When GaCoCuF6 (P-31c) (at a temperature of 300 K) is calculated with r²SCAN+U, the force from third-order IFCs as % of that from second-order IFCs at classical thermal displacements is 21, the 4ph percentage of the scattering rate of heat-carrying modes is 20 and the Wigner coherence term as a percentage of total κL is 32.
When InBiSe3 (R3m) (at a temperature of 300 K) is calculated with r²SCAN+rVV10, the force from third-order IFCs as % of that from second-order IFCs at classical thermal displacements is 19, the 4ph percentage of the scattering rate of heat-carrying modes is 11 and the Wigner coherence term as a percentage of total κL is 13.